DFT results

- bare Co(0001), Co atom (bonded to 7 C, and to 2 Co of the surface) of intact adsorbed CoCp(CO)2, coverage 1.19 per nm²: RPBE ΔSCF on r2SCAN+rVV10 geometries (remark: not checked against measurements; less sure for a transition metal in a compound) core-level Co 2p3/2 binding-energy shift (relative to Co bonded to 7 C in gaseous CoCp(CO)2, after adding the adsorbate-free surface's work function) -2.44 eV